DFT results

* Pd2Al [C2/m]: rVV10 (remark: doubtful: it includes the strain energy of another functional's geometry) energy of formation -0.66 eV per atom